We ran r²SCAN on Gd2InSbO7 (Imma) and found that its formation energy is -2.72 eV/atom.
We ran r²SCAN on TlSc5S8 (C2/m) and found that its electron mass (at 12° from the normal to the bc plane) is 0.63 m_e, its electron mass (along b) is 0.66 m_e and its electron mass (at 12° from c) is 1.5 m_e.
We ran r²SCAN on FePt3Ga (C2/c) and found that its site moments (Fe) is 3.38 μB.
When SrAu2Zn3 (P6/mmm) is calculated with r²SCAN, the colour CIELAB (L*) is 88, the colour CIELAB (a*) is -1, the colour CIELAB (b*) is 7 and the colour CIELAB (C*) is 7.
When ScMo2B2 (P4/mbm) is calculated with r²SCAN, the field gradient Vzz (Sc) is 1.82 ×10²¹ V/m², the field gradient's asymmetry (Sc) is 0.00, the quadrupole coupling size (Sc) is 9.67 MHz, the highest NQR line (Sc) is 2.07 MHz, the field gradient Vzz (Mo) is 4.04 ×10²¹ V/m² and the field gradient's asymmetry (Mo) is 0.61.
We ran r²SCAN on CsRuInH6 (P312) and found that its electrons per atom (filled shells, In 5p) is 1.6, its band centre from the valence band top (filled shells, In 5p) is -2.86 eV, its electrons per atom (filled shells, H 1s) is 1.1 and its band centre from the valence band top (filled shells, H 1s) is -3.04 eV.
We ran r²SCAN on Ca7Pd2Ag2 (Imm2) and found that its absorption of a small sphere in water (400 to 700 nm) is 46 μm²/μm³ and its absorption of a small sphere in water (700 to 1350 nm) is 4.7 μm²/μm³.
When ZnPt(CN)6 (Fm-3m) is calculated with r²SCAN, the elastic constant (C11) is 103 GPa, the elastic constant (C12) is 35.8 GPa and the elastic constant (C44) is 5.8 GPa.
When La3Al4Sn2 (C2/m) is calculated with r²SCAN, the elastic constant (C44) is 50.5 GPa, the elastic constant (C55) is 40.5 GPa, the elastic constant (C66) is 55.0 GPa, the elastic constant (C15) is -16.8 GPa, the elastic constant (C25) is -4.1 GPa and the elastic constant (C35) is -15.0 GPa.
When ZnZrNb2O8 (P2) is calculated with r²SCAN, the electrons per atom (filled shells, O 2p) is 4.9 and the band centre from the valence band top (filled shells, O 2p) is -2.31 eV.
When Pt2SbAs (P3m1) is calculated with r²SCAN, the quadrupole coupling size (As) is 86.0 MHz and the highest NQR line (As) is 43.0 MHz.
We ran HSE06 on La2MnO6 (C2/c) and found that its sizes of the largest moments within atomic spheres (Mn) is 0.86 μB.
When FeRhP6 (C2/m) is calculated with r²SCAN, the nearest neighbours (Fe–P) is 2.24 Å, the nearest neighbours (P–P) is 2.24 Å and the nearest neighbours (Rh–P) is 2.33 Å.
We ran r²SCAN+rVV10 on MnTi2S6 (C2/m) and found that its energy above hull is 23 meV/atom, its cohesive energy is 4.78 eV/atom and its density is 3.26 g/cm³.
We ran r²SCAN on Na4LiIO6 (C2/m) and found that its formation energy is -1.50 eV/atom.
When La4IrAu2 (C2/m) is calculated with r²SCAN, the magnetisation is 0.043 T and the spin polarisation at Fermi level is 19 %.
We ran r²SCAN+U on Ba2ScMoO6 (P42/mnm) and found that its nearest neighbours (Mo–O) is 1.92 Å, its nearest neighbours (Sc–O) is 2.08 Å and its nearest neighbours (Ba–O) is 2.89 Å.
We ran r²SCAN+rVV10 on Ba5PBr5 (C2/m) and found that its formation energy is -2.02 eV/atom.
When Pb2MnCl6 (P42/mnm) is calculated with r²SCAN+U+rVV10, the sizes of spin moments (with spin-orbit coupling, Mn) is 4.49 μB.
When ScPdGa (P63/mmc) is calculated with r²SCAN, the width of hyperbolic range is 0.00 eV and the mean interband ε2 from 800 to 2500 nm is 22.
We ran r²SCAN on CaIrZnIn (C2/m) and found that its interband ε2 (0.5 eV) is 69, its interband ε2 (0.75 eV) is 42, its interband ε2 (1 eV) is 26, its interband ε2 (1.25 eV) is 22, its interband ε2 (1.5 eV) is 22 and its interband ε2 (2 eV) is 18.
We ran r²SCAN+rVV10 on PdGeTe3 (C2/m) and found that its elastic constant (C44) is 22.9 GPa, its elastic constant (C55) is 7.8 GPa, its elastic constant (C66) is 9.8 GPa, its elastic constant (C15) is 2.0 GPa, its elastic constant (C25) is -0.4 GPa and its elastic constant (C35) is 0.1 GPa.
When elpasolite Cs2LiYCl6 is calculated with r²SCAN+rVV10, the distance to the next valence band is 0.00 eV.
When IrAuZn2 (I4/mmm) is calculated with r²SCAN, the mean Bader basin volume (Ir) is 18.9 Å³, the mean Bader basin volume (Au) is 18.0 Å³ and the mean Bader basin volume (Zn) is 10.4 Å³.